Calculated properties

crystal & case & method & remark & Si 2p core-level shift relative to the mean binding energy inside defect-free Si [eV] \\
\hline
Si(001) with an overlayer of SiO$_2$ (model 3) & Si atom (bonded to 1 H at 1.50 Å and 4 O at 1.68 to 1.76 Å; bonded to the added H; 3.2 Å into the amorphous SiO2 from the interface) at interstitial H (charge -1; 4.5 Å into the amorphous SiO2 from the interface) in a stack & r²SCAN ΔSCF on HSE06 geometries & atoms' shifts narrowly missed their lab check; one small model of the interface; the frozen core made Si's shifts 12% too large in test molecules; includes this model's interface dipole & 1.85 \\